First-principles data

compound & case & theory & remark & approximate Al contribution to the projected density of states at the Fermi level [%] & approximate Lu contribution to the projected density of states at the Fermi level [%] \\
\hline
amorphous-phase Al$_{2}$Lu & liquid-quenched & r²SCAN on PBEsol geometries & a learned potential made the glass & 22 & 78 \\